Simulation summary

When orthorhombic TiWSi4 (F222) is calculated with PET-OMat-S (machine-learned potential), the lowest optical phonon at the zone centre (negative if imaginary) is 170.5 cm⁻¹.